DFT results

Within PBEsol+DMFT, NiCoSi₂ (Pmm2) (periodic 3/3 multilayer) is found to have a largest paramagnetic-state d-shell local moment at long times of 0.269 Bohr magnetons, a largest unscreened (instantaneous) d-shell local moment of 1.344 Bohr magnetons and a quasiparticle mass enhancement of 1.526. Within PBEsol+DMFT, Ti3Ge (Pm-3n) is found to have a largest paramagnetic-state d-shell local moment at long times of 0.275 Bohr magnetons, a largest unscreened (instantaneous) d-shell local moment of 1.671 Bohr magnetons and a quasiparticle mass enhancement of 1.288. Within PBEsol+DMFT, CrHfZrSe (Amm2) (periodic 1/1 multilayer) (remark: doubtful: the result may owe much to the strain of another method's geometry) is found to have a largest paramagnetic-state d-shell local moment at long times of 1.289 Bohr magnetons, a largest unscreened (instantaneous) d-shell local moment of 2.433 Bohr magnetons and a quasiparticle mass enhancement of 1.814. B2 AlRh was studied in PBEsol+DMFT, where its largest paramagnetic-state d-shell local moment at long times equals 0.030 Bohr magnetons, its largest unscreened (instantaneous) d-shell local moment equals 1.119 Bohr magnetons and its quasiparticle mass enhancement equals 1.070. Within PBEsol+DMFT, TiZrLa₂SiGe (P222) (periodic 2/2 multilayer) is found to have a largest paramagnetic-state d-shell local moment at long times of 0.441 Bohr magnetons, a largest unscreened (instantaneous) d-shell local moment of 1.676 Bohr magnetons and a quasiparticle mass enhancement of 1.134. V₂CrC (Cmcm) was studied in PBEsol+DMFT, where its largest paramagnetic-state d-shell local moment at long times equals 0.234 Bohr magnetons, its largest unscreened (instantaneous) d-shell local moment equals 1.954 Bohr magnetons and its quasiparticle mass enhancement equals 1.247. Within PBEsol+DMFT, Ni₂PtMn (I4̄m2) (remark: not the ground state) is found to have a largest paramagnetic-state d-shell local moment at long times of 3.638 Bohr magnetons and a largest unscreened (instantaneous) d-shell local moment of 3.788 Bohr magnetons. Mn₂C (I4/mcm) was studied in PBEsol+DMFT, where its largest paramagnetic-state d-shell local moment at long times equals 0.508 Bohr magnetons, its largest unscreened (instantaneous) d-shell local moment equals 2.000 Bohr magnetons and its quasiparticle mass enhancement equals 1.613. inverse Heusler CoMn₂Si was studied in PBEsol+DMFT, where its largest paramagnetic-state d-shell local moment at long times equals 2.626 Bohr magnetons and its largest unscreened (instantaneous) d-shell local moment equals 2.989 Bohr magnetons. InPd₃ (Pm3̄m) was studied in PBEsol+DMFT, where its largest paramagnetic-state d-shell local moment at long times equals 0.030 Bohr magnetons, its largest unscreened (instantaneous) d-shell local moment equals 0.672 Bohr magnetons and its quasiparticle mass enhancement equals 1.055. Within PBEsol+DMFT, Pt₂NiCo (Pmmm) (periodic 2/2 multilayer) is found to have a largest paramagnetic-state d-shell local moment at long times of 1.217 Bohr magnetons, a largest unscreened (instantaneous) d-shell local moment of 1.772 Bohr magnetons and a quasiparticle mass enhancement of 2.284. Within PBEsol+DMFT, CoRuTiSc (P4mm) is found to have a largest paramagnetic-state d-shell local moment at long times of 0.244 Bohr magnetons, a largest unscreened (instantaneous) d-shell local moment of 1.575 Bohr magnetons and a quasiparticle mass enhancement of 1.390.